First-principles data

ScReZn in No. 160 by DFT (r2SCAN) → mass density 9.67 g/cm³, energy above the convex hull of competing phases 54 meV atom⁻¹, cohesive energy per atom 4.69 eV atom⁻¹, density of states at the Fermi level 0.70 per eV per atom
SnB6O4N4 in No. 5 by DFT (r2SCAN) → mass density 3.15 g/cm³, cohesive energy per atom 6.44 eV atom⁻¹
YH2Br in No. 166 by r²SCAN+rVV10 → mass density 4.55 g/cm³, energy above the convex hull of competing phases -17 meV atom⁻¹, cohesive energy per atom 3.89 eV atom⁻¹
SrFe2O4 in No. 13 by r²SCAN+U → mass density 4.72 g/cm³, energy above the convex hull of competing phases 72 meV atom⁻¹
Mg3NiN in No. 221 by DFT (r2SCAN) → mass density 3.37 g/cm³, cohesive energy per atom 3.16 eV atom⁻¹, density of states at the Fermi level 0.399 per eV per atom
Na2Pd3H9 in P-3m1 by DFT (r2SCAN) → mass density 4.80 g/cm³, energy above the convex hull of competing phases 43 meV atom⁻¹, cohesive energy per atom 2.72 eV atom⁻¹, density of states at the Fermi level 0.13 per eV per atom
rhodochrosite (MnCO3) in R-3c by DFT (PBE) → mass density 3.63 g/cm³, energy above the convex hull of competing phases 18 meV atom⁻¹, cohesive energy per atom 5.64 eV atom⁻¹ [observed: density 3.7 g/cm³ (rhombohedral, single crystal)]
CsMoI4 in No. 160 by r²SCAN+rVV10 → mass density 4.85 g/cm³, energy above the convex hull of competing phases 34 meV atom⁻¹, cohesive energy per atom 2.94 eV atom⁻¹
ZrIr in No. 63 by DFT (PBE) → mass density 12.72 g/cm³, energy above the convex hull of competing phases -116 meV atom⁻¹, cohesive energy per atom 7.65 eV atom⁻¹, density of states at the Fermi level 0.36 per eV per atom
NaCr2F6 in No. 15 by DFT (r2SCAN) → mass density 3.71 g/cm³, cohesive energy per atom 4.43 eV atom⁻¹
LiVO2F in No. 9 by r²SCAN+U+rVV10 → mass density 3.79 g/cm³, energy above the convex hull of competing phases 99 meV atom⁻¹
Cs2SiSb2 in No. 72 by r²SCAN+rVV10 → mass density 4.24 g/cm³, energy above the convex hull of competing phases 40 meV atom⁻¹, cohesive energy per atom 2.85 eV atom⁻¹